Formula	Space group	System	Method	Remark	Magnetization M [Bohr magnetons per atom]
Cr3Rh13	Amm2	at 16 GPa	BLYP	-	0.12
FeMn2As	F-43m, No. 216	+1% (110) biaxial strain	BEEF-vdW	doubtful	0.75
MnCsSb	P4/nmm, No. 129	fixed RbMnSb cell	SCAN	-	0.00
V2MgP2O10	C2/m, No. 12	-	HSE06	-	0.13
CoNiMo2	P4/mmm, No. 123	fixed Mo2RhCo cell	r2SCAN	-	0.23
PdCoPt6Fe8	P-1, No. 2	at p = 20 GPa	r2SCAN	-	1.82
NbFeBa2O6	P4/mmm, No. 123	ordered, space group P4/mmm, 33% unlike pairs	r2SCAN	-	0.48
Al2Mn2Ba	I4/mmm, No. 139	fixed BaMn2Sn2 cell	HSE06	-	0.00